r²SCAN gives KEu2TaO6 in C2/m an E above hull of 2 meV/atom, an atomisation energy per atom of 6.06 eV per atom, a density of 7.07 g cm⁻³ and a heat of formation with spin-orbit effects included of -3.051 eV per atom.

r²SCAN+rVV10 predicts that C12H14CuN4O4 in Fdd2 has an E above hull of 192 meV/atom, an atomisation energy per atom of 4.86 eV per atom and a density of 1.73 g cm⁻³.

r²SCAN+U gives ZnFeSi4O10 in P4/ncc a mean Bader basin volume V_Bader of Zn of 9.6 Å³, a mean Bader basin volume V_Bader of Fe of 14.2 Å³, a mean Bader basin volume V_Bader of Si of 2.7 Å³ and a mean Bader basin volume V_Bader of O of 15.8 Å³.

r²SCAN+U gives Ni3Cr10O18 in P-3 a shear modulus of elasticity of 114 GPa, an elastic modulus (E) of 292 GPa, a ν of 0.28, a density of 5.45 g cm⁻³, a bulk modulus (K) of 221 GPa and a universal anisotropy index (5G_V/GR + KV/KR − 6) of 0.07.

r²SCAN predicts that PtAg4Au3 in C2/m has a DOS(EF) (with SOC) of 0.32 per eV per atom.

r²SCAN gives Sm2SCl4 in C2/c a mean net atomic charge of Sm from Bader analysis of 2.10 e, a mean net atomic charge of S from Bader analysis of -1.23 e and a mean net atomic charge of Cl from Bader analysis of -0.74 e.

r²SCAN gives Cs3Rb3AlF8 in R-3m an Al 3p partial density of states at the Fermi level per eV per Al atom of 0.005 and a F 2p partial density of states at the Fermi level per eV per F atom of 0.003.

r²SCAN+rVV10 predicts that LiCuGeS3 in P21/m has an electron effective mass m* of 0.39 m_0.

r²SCAN+rVV10 gives Ca3Y3MgTe8 in R-3m an absorption cross section per unit volume of a small sphere in water from 400 to 700 nm of 2.2 μm²/μm³ and an absorption cross section per unit volume of a small sphere in water from 700 to 1350 nm of 1.8 μm²/μm³.

r²SCAN+U predicts that NH4VBP2O8(OH) in P21/c has a stiffness coefficient c11 of 106 GPa, a stiffness coefficient c12 of 24.5 GPa, a stiffness coefficient c13 of 41.8 GPa, a stiffness coefficient c22 of 64.4 GPa, a stiffness coefficient c23 of 32.5 GPa and a stiffness coefficient c33 of 130 GPa.

r²SCAN gives Ca3Ag4Au4 in Immm a theoretical E_gap of 0.00 eV.

r²SCAN gives Li6NI2F in Pmmn an E above hull of 78 meV/atom, an atomisation energy per atom of 3.07 eV per atom, a density of 3.11 g cm⁻³ and a heat of formation with spin-orbit effects included of -1.303 eV per atom.